The lithium–silver complex (Liᵢ–Ag_Zn) in zinc(II) oxide (charge 0, atom: Li with 3 O at 1.84 to 1.98 Å, 5 Zn at 2.42 to 2.64 Å and 1 Ag at 2.51 Å, part of the defect) was studied in PBEsol ΔSCF on r²SCAN geometries (remark: such values missed their lab check, which had only other elements), where its ΔE_B(Li 1s) relative to Li_Zn (q = -1) equals 1.53 eV. The nitrogen–lithium complex (N_O–Li_Ga) in beta-gallium(III) oxide (C2/m) (charge +3, on the O site with 3 Ga at 1.84 to 1.94 Å and the Ga site with 4 O at 1.84 to 1.87 Å, atom: Li with 4 O at 1.73 to 1.96 Å, 2 Ga at 2.35 to 2.57 Å and 1 N at 2.36 Å, part of the defect) was studied in PBEsol ΔSCF on r²SCAN geometries (remark: such values missed their lab check, which had only other elements), where its ΔE_B(Li 1s) relative to Li_Ga (q = -2) equals 2.39 eV. Within PBEsol ΔSCF on r²SCAN geometries, the lithium–fluorine complex (Li_Mg–F_O) in magnesia (charge 0, atom: Li with 5 O at 2.00 to 2.16 Å and 1 F at 2.34 Å, part of the defect) (remark: such values missed their lab check, which had only other elements) is found to have a ΔE_B(Li 1s) relative to Li_Mg (q = -1) of 0.62 eV.